AlNd2O3 in Immm by GGA-PBEsol => shear modulus 88 GPa, Young's modulus 221 GPa
CaSb2S4 in Pnma by r2SCAN+rVV10 => shear modulus 13 GPa, Young's modulus 33 GPa
AgIrMg2 in P6_3/mmc by r²SCAN => shear modulus 13 GPa, Young's modulus 38 GPa
Al2MgO4 in R-3 by r²SCAN => shear modulus 48 GPa, Young's modulus 128 GPa [experiment: Al2MgO4 (spinel, Fd-3m): shear modulus = 109 GPa, Young's modulus = 240 GPa (ceramic, sintered, 3-10% porosity)]